With r2SCAN, with independent particles, we obtain for Sc4Mg3Zn (P4/mmm) a film k at 365 nm of 1.99 and a 365 nm refractive index (RI) of the film of 1.44. With a fit to the RPA's screening (on r2SCAN's bands), we obtain for Zn4BeS5 (I-4m2) a reciprocal screening length of 1.29 Å⁻¹. With r2SCAN+rVV10, we obtain for a (0 1 0)-oriented surface of osarsite (OsAsS) (P2_1/c) a VBM depth below vacuum of 5.14 eV. With linear response in r2SCAN, we obtain for YCoGa3Ge (Cmcm) an electron-phonon coupling parameter λel-ph of 0.34. With r2SCAN+rVV10, we obtain for the (010) surface of Ge2TeSe (Pm) a surface energy of 0.41 J/m2. Calculations on La4ZrN4 (R-3m) with DFT (r2SCAN) yield a principal plasma energy ratio ħω_p,mid/ħω_p,max of 1, a solar absorption efficiency of a flat surface of 49 %, a visible light transmission (VLT) at 10 nm film thickness of 74 %, a plasmonic quality factor −ε1/ε2 at 633 nm of 0.27, a R at 633 nm of 34 % and a reflectance difference between polarizations at 633 nm of 22 points. With r2SCAN+U, we obtain for trilayer nickelate La4Ni3O8 a rigidity modulus of 60 GPa and an E-modulus of 159 GPa. With PBEsol, for the best-conducting or the mean polarisation, we obtain for Ga8Se (I4/mmm) (wavelength: 555, thickness: 200) a lowest plasmon energy (best-conducting or mean polarization) of 13.56 eV.